{"formula": "Sc₂WC₂", "sg": "C2/c, monoclinic", "xc": "r2SCAN", "elastic tensor component C44 [GPa]": 101, "elastic tensor component C55 [GPa]": 156, "elastic tensor component C66 [GPa]": 97.0, "elastic tensor component C15 [GPa]": -33.3, "elastic tensor component C25 [GPa]": 12.6, "elastic tensor component C35 [GPa]": -36.5}
{"formula": "Y₄GaTe₂Se", "sg": "P2/m, monoclinic", "xc": "r2SCAN+rVV10", "elastic tensor component C46 [GPa]": 20.4}
{"formula": "SrMg₂Au₂", "sg": "I4/mmm, tetragonal", "xc": "r2SCAN", "elastic tensor component C11 [GPa]": 72.0, "elastic tensor component C12 [GPa]": 44.3, "elastic tensor component C13 [GPa]": 47.0, "elastic tensor component C33 [GPa]": 93.5, "elastic tensor component C44 [GPa]": 22.0, "elastic tensor component C66 [GPa]": 21.3}
{"formula": "NiRhF₄", "sg": "P1̄, triclinic", "xc": "r2SCAN+U", "elastic tensor component C44 [GPa]": 47.0, "elastic tensor component C55 [GPa]": 70.0, "elastic tensor component C66 [GPa]": 53.9, "elastic tensor component C14 [GPa]": -6.2, "elastic tensor component C15 [GPa]": -3.6, "elastic tensor component C16 [GPa]": 6.8}
{"formula": "Zr₃Zn₂Ga₄", "sg": "C2/m, monoclinic", "xc": "r2SCAN", "elastic tensor component C44 [GPa]": 92.3, "elastic tensor component C55 [GPa]": 54.9, "elastic tensor component C66 [GPa]": 92.4, "elastic tensor component C15 [GPa]": -13.5, "elastic tensor component C25 [GPa]": 12.2, "elastic tensor component C35 [GPa]": -26.7}
{"formula": "La₄RhPtTe₂", "sg": "P2/m, monoclinic", "xc": "r2SCAN+rVV10", "elastic tensor component C46 [GPa]": 5.9}
{"formula": "Na3AlTe3", "sg": "P21/c", "xc": "r2SCAN+rVV10", "elastic tensor component C11 [GPa]": 31.9, "elastic tensor component C12 [GPa]": 11.2, "elastic tensor component C13 [GPa]": 14.6, "elastic tensor component C22 [GPa]": 30.8, "elastic tensor component C23 [GPa]": 14.2, "elastic tensor component C33 [GPa]": 32.8}
{"formula": "La₃Ge₃Br₂", "sg": "C2/m, monoclinic", "xc": "r2SCAN+rVV10", "elastic tensor component C46 [GPa]": -2.9}